{"formula": "In₀.₁₈₇₅Ga₀.₈₁₂₅As₀.₆₈₇₅Sb₀.₃₁₂₅/In₀.₂₅Al₀.₇₅As₀.₄₃₇₅Sb₀.₅₆₂₅ on a (001) InP substrate", "xc": "HSE06 with spin–orbit coupling", "conduction band discontinuity ΔE_c (positive if higher in In₀.₂₅Al₀.₇₅As₀.₄₃₇₅Sb₀.₅₆₂₅) [eV]": 0.705, "valence band discontinuity ΔE_v (positive if higher in In₀.₁₈₇₅Ga₀.₈₁₂₅As₀.₆₈₇₅Sb₀.₃₁₂₅) [eV]": 0.0769, "calculated band gap of In₀.₁₈₇₅Ga₀.₈₁₂₅As₀.₆₈₇₅Sb₀.₃₁₂₅ [eV]": 0.569, "calculated band gap of In₀.₂₅Al₀.₇₅As₀.₄₃₇₅Sb₀.₅₆₂₅ [eV]": 1.35}
{"formula": "Si0.5Ge0.5/Si0.15625Ge0.84375 on Si0.5Ge0.5(001)", "xc": "HSE06 with spin–orbit coupling", "conduction band discontinuity ΔE_c (positive if higher in Si₀.₁₅₆₂₅Ge₀.₈₄₃₇₅) [eV]": 0.188, "valence band discontinuity ΔE_v (positive if higher in Si₀.₅Ge₀.₅) [eV]": -0.361, "calculated band gap of Si₀.₅Ge₀.₅ [eV]": 0.968, "calculated band gap of Si₀.₁₅₆₂₅Ge₀.₈₄₃₇₅ [eV]": 0.794}
{"formula": "In₀.₃₇₅Ga₀.₆₂₅As₀.₉₃₇₅Sb₀.₀₆₂₅/AlₓGa₁₋ₓAs (x = 0.5) on a (001) GaAs substrate", "xc": "HSE06 with spin–orbit coupling", "conduction band discontinuity ΔE_c (positive if higher in Al₀.₅Ga₀.₅As) [eV]": 0.710, "valence band discontinuity ΔE_v (positive if higher in In₀.₃₇₅Ga₀.₆₂₅As₀.₉₃₇₅Sb₀.₀₆₂₅) [eV]": 0.546, "calculated band gap of In₀.₃₇₅Ga₀.₆₂₅As₀.₉₃₇₅Sb₀.₀₆₂₅ [eV]": 0.699, "calculated band gap of Al₀.₅Ga₀.₅As [eV]": 1.96}
{"formula": "ZnₓCd₁₋ₓTe (x = 0.0625)/ZnₓMg₁₋ₓTe (x = 0.25) on a (001) Zn₀.₃₇₅Cd₀.₆₂₅Te substrate", "xc": "HSE06 with spin–orbit coupling", "conduction band discontinuity ΔE_c (positive if higher in Zn₀.₂₅Mg₀.₇₅Te) [eV]": 0.758, "valence band discontinuity ΔE_v (positive if higher in Zn₀.₀₆₂₅Cd₀.₉₃₇₅Te) [eV]": 0.593, "calculated band gap of Zn₀.₀₆₂₅Cd₀.₉₃₇₅Te [eV]": 1.27, "calculated band gap of Zn₀.₂₅Mg₀.₇₅Te [eV]": 2.62}
{"formula": "Si₁₋ₓGeₓ (x = 0.875)/Si₁₋ₓGeₓ (x = 0.84375) on a (001) Si₀.₃₇₅Ge₀.₆₂₅ substrate", "xc": "HSE06 with spin–orbit coupling", "conduction band discontinuity ΔE_c (positive if higher in Si₀.₁₅₆₂₅Ge₀.₈₄₃₇₅) [eV]": -0.0139, "valence band discontinuity ΔE_v (positive if higher in Si₀.₁₂₅Ge₀.₈₇₅) [eV]": 0.0332, "calculated band gap of Si₀.₁₂₅Ge₀.₈₇₅ [eV]": 0.834, "calculated band gap of Si₀.₁₅₆₂₅Ge₀.₈₄₃₇₅ [eV]": 0.853}
{"formula": "In₀.₃₇₅Ga₀.₆₂₅As₀.₆₂₅P₀.₃₇₅/InₓAl₁₋ₓP (x = 0.5625) on a (001) GaAs substrate", "xc": "HSE06 with spin–orbit coupling", "conduction band discontinuity ΔE_c (positive if higher in In₀.₅₆₂₅Al₀.₄₃₇₅P) [eV]": 0.334, "valence band discontinuity ΔE_v (positive if higher in In₀.₃₇₅Ga₀.₆₂₅As₀.₆₂₅P₀.₃₇₅) [eV]": 0.617, "calculated band gap of In₀.₃₇₅Ga₀.₆₂₅As₀.₆₂₅P₀.₃₇₅ [eV]": 1.25, "calculated band gap of In₀.₅₆₂₅Al₀.₄₃₇₅P [eV]": 2.20}
{"formula": "GaAs₁₋ₓSbₓ (x = 0.375)/InₓGa₁₋ₓAs (x = 0.375) on a (001) In₀.₃₇₅Al₀.₆₂₅As substrate", "xc": "HSE06 with spin–orbit coupling", "conduction band discontinuity ΔE_c (positive if higher in In₀.₃₇₅Ga₀.₆₂₅As) [eV]": -0.365, "valence band discontinuity ΔE_v (positive if higher in GaAs₀.₆₂₅Sb₀.₃₇₅) [eV]": 0.325, "calculated band gap of GaAs₀.₆₂₅Sb₀.₃₇₅ [eV]": 0.766, "calculated band gap of In₀.₃₇₅Ga₀.₆₂₅As [eV]": 0.726}
{"formula": "In0.6875Al0.25Ga0.0625As/Al0.25Ga0.75As0.0625Sb0.9375 on InP(001)", "xc": "HSE06 with spin–orbit coupling", "conduction band discontinuity ΔE_c (positive if higher in Al₀.₂₅Ga₀.₇₅As₀.₀₆₂₅Sb₀.₉₃₇₅) [eV]": 0.747, "valence band discontinuity ΔE_v (positive if higher in In₀.₆₈₇₅Al₀.₂₅Ga₀.₀₆₂₅As) [eV]": -0.802, "calculated band gap of In₀.₆₈₇₅Al₀.₂₅Ga₀.₀₆₂₅As [eV]": 0.911, "calculated band gap of Al₀.₂₅Ga₀.₇₅As₀.₀₆₂₅Sb₀.₉₃₇₅ [eV]": 0.857}